Computed values

r2SCAN meta-GGA run on O interstitial in amorphous InGaZnO₄ (cooling rate 3 K/ps), at a site where it rests at charge 0 as a peroxide ion, with O bonded to Ga at 1.89 Å, In at 2.19 Å, and O bonded to Zn at 1.96 Å, In at 2.25 Å, Ga at 2.33 Å (remark: a learned potential made the glass; not checked against measurements, and a related check on crystals missed; the RPA puts such levels lower in energy; one site in one model) finished: (0/−2) CTL below the CBM = 1.00 eV
HSE06 on r²SCAN geometries run on amorphous In-Ga-Zn oxide (In:Ga:Zn = 2:1:2), O atom (bonded to 1 In, 1 Ga and 1 Zn; 1.81 Å from the defect) at interstitial H (charge -1; as a hydroxyl; nearest metals Zn at 2.4 Å, Zn at 2.4 Å, Zn at 2.6 Å, In at 2.9 Å and In at 3.0 Å) (remark: such values missed their lab check; a learned potential made the glass; it may ionize in a larger cell; metals trap two of the electrons, and in HSE06 such forms are almost never as stable as charge +1; includes a lasting rearrangement of the glass) finished: ¹⁷O quadrupole coupling constant (C_Q) = 4.38 MHz
RPBE ΔSCF on r²SCAN+rVV10 geometries run on Ir(111) surface with a 1/4 ML (2×2) oxygen overlayer in fcc hollow sites, In atom (in CH3In; bonded to C, and to 3 Ir of the surface) of reacted InMe3 (split into CH3In (on Ir) and 2 × CH3 (on Ir)), surface coverage 0.98 nm⁻² (remark: not checked against measurements; other products may be lower) finished: core-level In 3d5/2 binding-energy shift (relative to In bonded to 3 C in gaseous InMe3, after adding the adsorbate-free surface's work function) = -0.75 eV
r2SCAN meta-GGA run on TiC (Fm-3m, No. 225) finished: Bader charge of Ti (on the site beside 6 C) = 1.78 e, Bader charge of C (on the site beside 6 Ti) = -1.78 e